DFT results

HfTa2C3 (hafnium tantalum carbide) (P-3m1) (ε_[1-100] = -0.5%, uniaxial) was studied in GGA-PBEsol, where its V/N equals 11 Å3/atom.